First-principles data

Within LDA, perovskite SrHfO3 with 1 Y for Hf and 1 F for O in 8 formula units (lowest arrangement found, stress-free, space group P1, pseudocubic axes a ≤ b ≤ c) (remark: the same calculation in r2SCAN+rVV10 missed its lab check) is found to have a soft-mode fraction of the ionic dielectric tensor component ε_ion,bb of 0.17.